With mBEEF, we obtain for PdInAu2Sn2 (space group R3m) a mean density of states in a window of roughly ±0.2 eV centred on EF of 0.382 states/eV per atom.

Calculations on WAl (space group Fd-3m) with PET-OMAD-S (machine-learned potential) yield a Voigt–Reuss–Hill shear modulus of 45.11 GPa, a polycrystalline Young's modulus (Hill) of 125.8 GPa, an elastic stiffness c11 of 206.9 GPa, an elastic stiffness c12 of 195.9 GPa, an elastic stiffness c44 of 125.1 GPa and an isotropic Poisson ratio (VRH) of 0.395.

With r2SCAN, we obtain for potassium hexafluoropalladate(IV) (K2PdF6) (space group P-3m1) a calculated band gap Eg of 2.61 eV.

With MACE-MPA-0 (machine-learned potential), we obtain for HfTaPt4 (space group Cmmm) a highest phonon frequency at q = 0 for the cell used in the calculation of 155.7 cm^-1.

With PBEsol, we obtain for ordered PbCdS0.5Se1.5 (space group R3m) an average electron effective mass of 0.18 m_e.

With RPA@r2SCAN, we obtain for NiS (space group Fm-3m) (remark: doubtful: it includes the strain energy of another functional's geometry) a ΔEf of -0.32 eV/atom. When NiS (α) is measured, the formation enthalpy is -82 kJ/mol.

With PET-OMat-S (machine-learned potential), we obtain for CaCoF6 (space group R-3m) a lowest optical phonon frequency at Γ (imaginary shown as negative) of -77.04 cm^-1.

Calculations on TiAlSi (space group P3212) with N12 yield a calculated band gap Eg of 0.00 eV.